{"compound": "Y4Au3Al", "space_group": "Pmm2", "system": "V_Y^0 center (next to 4 Al and 3 Au), periodic cell with 32 atoms", "method": "r2SCAN", "density of states within about 0.4 eV of the Fermi level [states/eV per atom]": 0.752}
{"compound": "ordered ZnS0.6Se0.4 (100)", "space_group": "Imm2", "system": "3.9-Å-thick slab", "method": "HSE06", "calculated band gap [eV]": 3.77}
{"compound": "VN", "space_group": "I41md", "system": "Ni substituting for V, 1 in 18", "method": "MACE-MPA-0+D3(BJ) (machine-learned potential)", "substitution energy [eV]": 2.47}
{"compound": "Ta2Ti3Nb4", "space_group": "Fmmm", "method": "HSE06", "calculated band gap [eV]": 0.00}
{"compound": "D022 TaPd3", "system": "Au_Pd center (site 2 of 2), 1 of 27 replaced", "method": "r2SCAN+SOC", "remark": "doubtful: it includes the strain energy of another functional's geometry", "substitution energy [eV]": 0.44}
{"compound": "Zr7TiN8", "space_group": "P4/mmm", "system": "neutral N vacancy (site 3 of 4), 32-atom cell", "method": "OFR2", "density of states within about 0.4 eV of the Fermi level [states/eV per atom]": 0.376}
{"compound": "RbSe", "space_group": "P31m", "system": "Cs_Rb center (site 1 of 2), 1 of 18 replaced", "method": "r2SCAN", "substitution energy [eV]": 0.01}
{"compound": "Mg9In2Sn", "space_group": "P4/mmm", "system": "Ag_Mg center (site 1 of 4), 1 of 36 replaced", "method": "r2SCAN", "substitution energy [eV]": 0.11}